## HfSSe, sheet
HSE06 hybrid DFT results
calculated largest eigenvalue gap in the neighborhood of the Fermi level: 1.417 eV
calculated E_LUMO − E_HOMO: 1.417 eV

## GeSi3 (010) surface (Imm2, no. 44), 19.3 Å film, hydrogen-capped
HSE06@PBE results
CBM depth below vacuum: 3.68 eV